Task: estimate the PBEsol result for the (110) CdZn2O3 surface [I4/mmm] (4.5 Å thin film).
Answer: ionization potential 5.07 eV

Q: What does PBE0 give for iron-site aluminum (site 1 of 2) in Cs7Fe4F15 [P2_1/c] (1 out of 8)?
A: The calculated ε(lowest unoccupied) − ε(highest occupied) is 1.249 eV, the net magnetic moment of the simulation cell (spin only) is 27 Bohr magnetons and the maximum spin magnetic moment on a single atom is 3.617 Bohr magnetons.

Task: estimate the optB86b-vdW result for carbon-site nitrogen in Hf2ZrC2 [R-3m] (1 out of 14).
Answer: density of electronic states g(E) within roughly 0.4 eV on either side of the Fermi level 0.499 states/eV per atom

Q: What does r2SCAN give for a neutral vacancy on the zinc sublattice (next to 3 Se and 1 Te) in Cd5Zn3Se2Te6 [R3m] (supercell size: 48 atoms, reference: pure elements)?
A: The formation energy is 2.65 eV.

Task: estimate the MACE-MPA-0 (machine-learned potential) result for a neutral vacancy on the palladium sublattice (site 2 of 3) in Ba2SrPd4Sn3 [P-4m2] (supercell size: 30 atoms, reference: pure elements).
Answer: formation energy 1.18 eV

Q: What does HSE06+D3(BJ) give for HfZrTi2Te8 [C2/m] (remark: doubtful)?
A: The density of electronic states g(E) within roughly 0.4 eV on either side of the Fermi level is 0.227 states/eV per atom.

Q: What does HSE06 give for a neutral vacancy on the palladium sublattice (12-fold site) in Pd2Sn [P-62m] (27-atom supercell, Sn-rich conditions) (remark: doubtful: it includes the strain energy of another functional's geometry)?
A: The formation energy is 0.26 eV.

Q: What does HSE06 give for tin-site zinc (6-fold site) in Ir2PdSn4 [R-3m] (1 out of 16)?
A: The density of electronic states g(E) within roughly 0.4 eV on either side of the Fermi level is 0.352 states/eV per atom.

Task: estimate the LDA result for Ge substituting for Bi in ZnBi2O4 [C2/m] (1 in 8).
Answer: net magnetic moment of the simulation cell (spin only) 1 Bohr magnetons and maximum spin magnetic moment on a single atom 0.573 Bohr magnetons

Q: What does DSH give for Pb5Se4Te [I4/mmm]?
A: The calculated largest E_g near the Fermi energy is 0.559 eV and the calculated ε(lowest unoccupied) − ε(highest occupied) is 0.559 eV.

Q: What does PBEsol+DMFT give for tin-site indium in NbSnS2Se2 [P-3m1] (1 out of 4)?
A: The largest paramagnetic-state d-shell local moment at long times is 0.189 Bohr magnetons and the max. instantaneous d moment is 1.705 Bohr magnetons.

Q: What does r²SCAN+rVV10 give for germanium-site antimony in full-Heusler MnCo2Ge (1 out of 8)?
A: The density of electronic states g(E) within roughly 0.4 eV on either side of the Fermi level is 0.346 states/eV per atom, the spin polarisation in the vicinity of the Fermi level is 62.41 %, the net magnetic moment of the simulation cell (spin only) is 41.07 Bohr magnetons and the maximum spin magnetic moment on a single atom is 3.309 Bohr magnetons.

Q: What does MS2 give for Ca2Ta2O7 [C2/m]?
A: The calculated direct gap E_g,dir is 4.987 eV.

Q: What does HSE06 give for the (100) Ca2MoN3 surface [P-1] (9.8 Å thin film)?
A: The specific surface energy is 1.03 J/m2.

Q: What does rMS-RPBEl give for a neutral vacancy on the aluminum sublattice (site 3 of 3) in RuCo2Ni3Al6 [I4mm] (24 atoms/cell)?
A: The density of electronic states g(E) within roughly 0.4 eV on either side of the Fermi level is 0.393 states/eV per atom, the spin polarisation in the vicinity of the Fermi level is 16.38 %, the net magnetic moment of the simulation cell (spin only) is 3.303 Bohr magnetons and the maximum spin magnetic moment on a single atom is 0.895 Bohr magnetons.

Task: estimate the r2SCAN result for a neutral yttrium-on-indium antisite defect (9-fold site) in Y3PdIn5 [P31m] (27 atoms/cell).
Answer: density of electronic states g(E) within roughly 0.4 eV on either side of the Fermi level 0.449 states/eV per atom

Q: What does HSE06 give for As substituting for Se (site 2 of 3) in a sheet of Mo2SSe3 (1 in 18) (remark: doubtful: the k-mesh, or the interpolation on it, may be too coarse)?
A: The WF is 5.83 eV.

Task: estimate the PBEsol result for the (100) In2Ga2S5Se surface [C2] (13.9 Å thin film) (remark: doubtful: the cells may differ in a second way, such as a distortion that only some of them made, so their differences needn't come from the stated change).
Answer: CBM depth below vacuum 5.24 eV

Task: estimate the r2SCAN result for the (110) Y8Al surface [I4/mmm] (7.4 Å thin film).
Answer: WF 3.03 eV

Q: What does PBEsol give for the (110) Mn2IrAl surface [F-43m] (4.1 Å thin film)?
A: The specific surface energy is 2.56 J/m2.

Task: estimate the PBEsol result for silicon-site gallium in Mn5Si3-type Y5Si3 (1 out of 12).
Answer: density of electronic states g(E) within roughly 0.4 eV on either side of the Fermi level 0.701 states/eV per atom

Q: What does vdW-DF2 give for V2MoS6 [C2/m] (remark: doubtful: it includes the strain energy of another functional's geometry)?
A: The E_form is -0.91 eV per atom.

Task: estimate the HSEsol result for a (10-10)-cut slab of ordered Ba0.5Sr0.5 (thickness ~11 Å, Cs replacing the outermost Ba atoms).
Answer: density of electronic states g(E) within roughly 0.2 eV on either side of the Fermi level 1.230 states/eV per atom

Task: estimate the PBEsol result for Sr4SbBr5 [C2/m].
Answer: V/N 37.2 Å³/atom

Q: What does rVV10 give for a neutral H interstitial in Ni6In2N [P4/mmm] (36-atom cell)?
A: The density of electronic states g(E) within roughly 0.4 eV on either side of the Fermi level is 0.707 states/eV per atom.

Q: What does r2SCAN give for the (100) surface of CdZn4Se4Te [I-4m2] (4.1 Å film)?
A: The specific surface energy is 0.31 J/m2.

Task: estimate the LDA result for Mg2TaN3 [C2/m] (remark: doubtful: it includes the strain energy of another functional's geometry).
Answer: E_form -1.65 eV per atom

Task: estimate the r²SCAN+D3(BJ) result for zirconium-site tantalum (next to 6 Te) in Zr3Se2Te4 [P-3m1] (1 out of 12).
Answer: length of lattice vector a 3.878 angstrom, unit cell dimension c 19.74 angstrom, mean distance between the dopant and its 6 nearest neighbours 2.818 angstrom and relative change in volume per atom -1.393 %

Q: What does r²SCAN+rVV10 give for tin-site bismuth (site 2 of 2) in MgSn4Se5 [C2/m] (1 out of 12)?
A: The substitutional energy is 0.76 eV.

Q: What does HSE06 give for Cs3Bi3S3TeSe2 [Cm]?
A: The G_VRH is 17.61 GPa, the E_Hill is 43.25 GPa, the CsBiSTe–CsBiSSe mixing energy (R3m endmembers as reference) is 5.458 meV atom⁻¹, the polycrystalline Poisson's ratio ν (Hill average) is 0.228, the polycrystalline P-wave velocity is 2.935 km/s and the polycrystalline shear wave velocity is 1.742 km/s.

Task: estimate the r2SCAN result for the (100) CaRuCoAs2 surface [I-4m2] (5.9 Å thin film).
Answer: density of electronic states g(E) within roughly 0.2 eV on either side of the Fermi level 0.607 states/eV per atom

Task: estimate the MS2 result for BaAgSi [P213].
Answer: density of electronic states g(E) within roughly 0.4 eV on either side of the Fermi level 0.513 states/eV per atom